Simulation summary

We ran r²SCAN on cubic GaNiPdTi in No. 216 (at the lattice parameters of TiPdNiAl) and found that its lowest zone-center optical phonon frequency (negative if imaginary) is 72.91 cm-1.

When orthorhombic YLa$_3$As$_4$ in No. 65 (at the lattice parameters of La$_3$YSb$_4$) is calculated with MACE-MPA-0 (machine-learned potential), the lowest zone-center optical phonon frequency (negative if imaginary) is 47.63 cm-1.

When tetragonal CoTi$_5$ in No. 123 is calculated with BEEF-vdW, the formation energy is -0.1 eV/atom.

When PbSnS2 in R-3m (+1.5% biaxial strain in the (0001) plane) is calculated with r²SCAN, the atomic volume is 26 A^3/atom.

We ran TASK on orthorhombic ordered CaSe$_{0.25}$Te$_{0.75}$ in No. 65 and found that its computed min. direct gap is 2.776 eV.

When cubic CoNbSi in No. 216 (under uniaxial strain of +3% in the [111] direction) is calculated with PBEsol, the atomic volume is 15 A^3/atom.

We ran HSE12s on rhombohedral In$_2$Au$_3$Sc$_2$ in No. 166 and found that its electronic DOS in a window of about ±0.2 eV centered on the Fermi energy is 0.457 states/eV per atom.

When BaSrSc4In2Ga2 in Amm2 is calculated with r²SCAN (remark: without LO-TO splitting), the highest optical phonon frequency at Γ is 214 cm-1.

We ran HSE06 on cubic InAgAuCa in No. 216 and found that its computed band-gap energy is 0.0 eV.

When hexagonal AlTaTiN in No. 187 is calculated with PBEsol, the lowest zone-center optical phonon frequency (negative if imaginary) is 71.39 cm-1, the ab-plane electron-phonon resistivity at 300 K is 17.27 micro-ohm cm, the c-axis resistivity due to electron-phonon scattering at 300 K is 60.37 micro-ohm cm, the e-ph coupling constant is 0.349 and the electron MFP at 300 K is 6.453 nm.

We ran PBEsol on trigonal K$_3$H$_2$Cl in No. 164 and found that its incompressibility is 15 GPa.

When tetragonal europium dicarbide in No. 139 is calculated with PET-OMat-S (machine-learned potential), the formation energy is -0.1 eV/atom. As measured, EuC2 (phase not stated) has a formation enthalpy of -38.3 kJ/mol (298 K).